First-principles data

- Li₃Cr₂MoO₆ in C2/m: optB86b-vdW (remark: doubtful: it includes the strain energy of another functional's geometry) energy of mixing from LiMoO2 and LiCrO2 in the R-3m structure 44.33 meV/atom